L12 PdCu3 (Pm-3m), Au substituting for Cu, 16.7% Au
functional: PBEsol
near-Fermi-level density of states (DOS, window half-width ≈ 0.4 eV): 0.346 states/eV per atom

FeNaSe<sub>2</sub>O<sub>8</sub> (C2/m, no. 12)
functional: AK13
net spin magnetic moment per cell: 15 μB
largest local spin magnetic moment μ<sub>spin</sub>: 4.160 μB

Mg2Cd5ZnS8 (Cm)
functional: HSE06
theoretical largest gap near E<sub>F</sub>: 2.733 eV
theoretical HOMO-LUMO gap: 2.733 eV

V2CrB6 (P6/mmm)
functional: PBEsol
remark: without LO-TO splitting
highest Γ-point phonon frequency: 1012 cm^-1

BaSr2MgSi2O8 (P-3m1)
functional: r2SCAN
lattice parameter a: 5.495 angstrom
c-axis lattice parameter: 7.020 angstrom

SnZnSSe (P3m1), sheet, 2 layers
functional: rVV10
hole effective mass (harmonic mean over directions): 1.838 m0

Ga<sub>3</sub>Ir<sub>3</sub>Fe<sub>3</sub>Ti<sub>2</sub>Hf (Imm2, no. 44)
functional: HSE06
theoretical E<sub>g</sub>: 1.24 eV

Fe<sub>2</sub>Sb<sub>3</sub> (iron antimonide) (R-3c, no. 167)
functional: AM05
total magnetic moment per atom: 0.16 Bohr magnetons per atom

Al<sub>4</sub>S<sub>4</sub>TeSe (Cm, no. 8)
functional: r²SCAN+D3(BJ)
hole effective mass (harmonic mean over directions): 0.396 m0
isotropic shear modulus μ (Hill approximation): 19.37 GPa
VRH Young's modulus: 48.13 GPa
excess enthalpy over a mechanical mixture of C2/m Al<sub>2</sub>S<sub>2</sub>Se and C2/m Al<sub>2</sub>S<sub>2</sub>Te: 4.693 meV per atom
VRH Poisson's ratio: 0.242

Ti<sub>2</sub>Fe<sub>3</sub>As<sub>2</sub> (titanium iron arsenide) (R3m, no. 160)
functional: vdW-DF2
elastic stiffness constant C<sub>13</sub>: 100.3 GPa
elastic stiffness constant C<sub>33</sub>: 241.6 GPa
elastic stiffness constant C<sub>44</sub>: 72.58 GPa
VRH Poisson's ratio: 0.286

Cd5ZnS2Se4 (P31m), (10-10) surface, 6.3 Å film
functional: PBEsol
conduction band minimum below the vacuum level: 4.01 eV

Y<sub>5</sub>SnSe<sub>4</sub> (yttrium tin selenide) (I4/m, no. 87), (100) face, 4.6 Å thick layer
functional: HSE06
remark: doubtful
near-Fermi-level density of states (DOS, window half-width ≈ 0.2 eV): 0.297 states/eV per atom